First-principles data

r2SCAN + spin-orbit coupling run on C10H16N4O8P2 in No. 2 finished: spin splitting of the valence band = 0.00 meV, VB spin-splitting coefficient α = 0.00 eV Å, conduction-band spin splitting = 0.00 meV, conduction-band spin-splitting constant α = 0.00 eV Å
DFT-r2SCAN run on CaIrGe in No. 62 finished: reflectance at 450 nm = 38 %, reflectance at 550 nm = 47 %, reflectance at 633 nm = 47 %, reflectance at 650 nm = 47 %